Simulation summary

[PBEsol] trigonal Mo₂WTaC₄(112̄0) surface (P3m1), d_slab = 7.3 Å: density of states within about 0.2 eV of the Fermi energy = 0.563 states/eV per atom
[PBEsol] monoclinic V₃Ti₂C₄(0 0 1) surface (C2/m), d_slab = 19.0 Å: density of states within about 0.2 eV of the Fermi energy = 0.561 states/eV per atom